We ran DFT-LDA on a neutral Zn vacancy in Mg3ZnO4 (Pm-3m) (32-atom cell, from the pure elements) (remark: doubtful: it includes the strain energy of another functional's geometry) and found that its defect formation energy is 4.71 eV.

We ran DFT-LDA on awaruite (Ni₃Fe) (remark: doubtful: it includes the strain energy of another functional's geometry) and found that its energy of formation is -0.04 eV/atom.

When the neutral Sr vacancy (next to 1 Cd, 4 Ge and 3 Hg) in Sr₄HgCdGe₂ (strontium mercury cadmium germanide) (R-3m, rhombohedral) (32-atom cell, from the pure elements) is calculated with rSCAN (remark: doubtful: it includes the strain energy of another functional's geometry), the defect formation energy is 1.07 eV.

We ran PET-MAD-S 1.6 (machine-learned potential) on InGa₃As₄ (indium gallium arsenide) (P-4m2, tetragonal) and found that its volume is 24.2 Å³/atom.

When Ni₃S₄ (trinickel tetrasulfide) (I4₁/amd, tetragonal) is calculated with r2SCAN meta-GGA, the density of states within about 0.4 eV of the Fermi level is 0.562 states/eV per atom.

We ran PW91 on the (110) surface plane of intermetallic NbCo₂Al (P4/mmm, tetragonal) (7.9 Å film) and found that its density of states within about 0.2 eV of the Fermi level is 1.109 states/eV per atom.

When a neutral Sb interstitial in GaAl5Sb6 (P3m1) (36-atom cell) is calculated with r2SCAN meta-GGA, the largest shift of a host atom is 1.429 Å.

We ran optB88-vdW on the (100) surface plane of monoclinic sodium nickel oxide (7.5 Å film) and found that its net moment is 0.25 μB/atom.